Computed values

| formula | space group | method | result |
|---|---|---|---|
| α-magnesium dihydride | P4$_{2}$/mnm | r2SCAN | one-dimensional r.m.s. amplitude of vibration of magnesium atoms at 0 K 0.059 Å; one-dimensional r.m.s. amplitude of vibration of hydrogen atoms at 0 K 0.139 Å |
| monoclinic Li$_{2}$CoGeS$_{4}$ | Pc | r2SCAN | one-dimensional r.m.s. amplitude of vibration of lithium atoms at 0 K 0.093 Å; one-dimensional r.m.s. amplitude of vibration of cobalt atoms at 0 K 0.047 Å; one-dimensional r.m.s. amplitude of vibration of germanium atoms at 0 K 0.042 Å; one-dimensional r.m.s. amplitude of vibration of sulfur atoms at 0 K 0.055 Å |
| Sc3P | Pnma | r2SCAN | one-dimensional r.m.s. amplitude of vibration of scandium atoms at 0 K 0.048 Å; one-dimensional r.m.s. amplitude of vibration of phosphorus atoms at 0 K 0.050 Å |
| monoclinic CaB$_{6}$O$_{10}$ (calcium hexaborate) | P2$_{1}$/c | r2SCAN | one-dimensional r.m.s. amplitude of vibration of calcium atoms at 0 K 0.052 Å; one-dimensional r.m.s. amplitude of vibration of boron atoms at 0 K 0.053 Å; one-dimensional r.m.s. amplitude of vibration of oxygen atoms at 0 K 0.057 Å |